Computed values

solid Mn(C5H5)(C3F4)(CO)2 (C3F4 has SMILES FC(F)=C=C(F)F), molecular crystal, sp. gr. P1̄, Z(primitive) = 2 by rev-vdW-DF2 -> ⟨Mn–C⟩ 2.036 Å, intermolecular d_min(F···H) 2.41 Å, intermolecular d_min(O···H) 2.45 Å, intermolecular d_min(O···C) 3.14 Å, intermolecular d_min(Mn···F) 4.17 Å